{"compound": "NiPtFe2", "space_group": "P4/mmm", "system": "1/1 superlattice", "method": "GGA-PBE", "volume per atom [Å3/atom]": 12.7}
{"compound": "TiNbSiGe", "space_group": "Pmm2", "method": "AM05", "volume per atom [Å3/atom]": 15.5}
{"compound": "ZrSnHf2O8", "space_group": "Cmmm", "system": "1/1 superlattice", "method": "GGA-PBE", "volume per atom [Å3/atom]": 12.8}
{"compound": "In4Ga2Sb3As3", "space_group": "P-4m2", "system": "1 + 1 superlattice", "method": "GGA-PBE", "volume per atom [Å3/atom]": 30.9}